First-principles data

According to DFT-PBEsol, ZrGeSi (110) in No. 22 (4.4 Å film) has a workfunction of 3.8 eV. At the rev-vdW-DF2 level, a sheet of 1T-CrTe2 in P-3m1 (4 layers) shows a workfunction of 5.3 eV. At the DFT (LDA) level, a (10-10) surface slab of Ru (ruthenium metal) (about 12 Å thick) shows a workfunction of 5.2 eV. According to DFT (LDA), BaTl2 (10-11) in No. 194 (8.0 Å film) has a workfunction of 3.4 eV. According to DFT-PBEsol, an I_{Te} center (6-fold site) in a sheet of InAlSTe2 (7.14% I) (remark: doubtful) has a workfunction of 5.4 eV. According to PW91, NbIrSi (100) in No. 62 (9.6 Å film) has a workfunction of 4.6 eV. At the DFT-PBEsol level, Ti2NbCN2 (010) in No. 44 (8.6 Å film) shows a workfunction of 3.1 eV. According to DFT (LDA), the (10-10) surface of Zr2VN3 in P-3m1 (8.1 Å film) (remark: doubtful) has a workfunction of 3.7 eV. At the WC level, a (010) surface slab of InSn (about 10 Å thick ({110} on the underlying cubic axes)) shows a workfunction of 3.9 eV. In the lab, CaB6 (Pm-3m) shows a work function of 2.86 eV (thermionic emission). According to DFT (LDA), a (110) slab of CaB6 (calcium hexaboride) in No. 221 (5.9 Å film) (remark: doubtful) has a workfunction of 5.4 eV. According to DFT-PBEsol, Cu3Al (100) in No. 59 (6.3 Å film) has a workfunction of 4.8 eV. According to DFT (LDA), a (100) surface slab of ordered PtGe0.5Si0.5 (about 7 Å thick (on the ordered crystal's own axes)) has a workfunction of 5.0 eV. At the DFT-PBE level, the (0001) surface of NbCo3 in P63/mmc (6.2 Å film) shows a workfunction of 4.9 eV. As measured, Co (hcp, P63/mmc) has a work function of 5 eV. According to DFT-r2SCAN, dhcp cobalt (10-10) in No. 194 (6.5 Å film) has a workfunction of 4.9 eV. At the DFT-PBEsol level, the (110) surface of TiCo in Pm-3m (8.3 Å film) shows a workfunction of 4.2 eV. According to DFT-PBE, TiNbRu2 (110) in No. 123 (8.6 Å film) has a workfunction of 4.4 eV. At the DFT-PBE level, ScVGe4 (110) in No. 22 (8.8 Å film) shows a workfunction of 4.1 eV. According to r²SCAN+D3(BJ), Sb2InP3 (11-20) in No. 187 (9.2 Å film) has a workfunction of 4.4 eV. At the DFT-PBEsol level, a (111) film of ScIr3 (about 9 Å thick, with Ti for the outermost Sc) shows a workfunction of 5.0 eV. According to DFT-PBEsol, a sheet of C (remark: doubtful) has a workfunction of 4.3 eV. According to DFT-PBEsol, PdNi3 (110) in No. 47 (8.3 Å film) has a workfunction of 5.2 eV. According to DFT-r2SCAN, trigonal barium disilicide (11-20) in No. 164 (10.2 Å film) has a workfunction of 3.0 eV. At the DFT-PBE level, WSiC2 (11-20) in No. 156 (4.7 Å film) shows a workfunction of 4.4 eV. At the PBE0+D4 level, an O_{N} center in a sheet of BN (boron nitride) (1 in 16) shows a workfunction of 1.4 eV.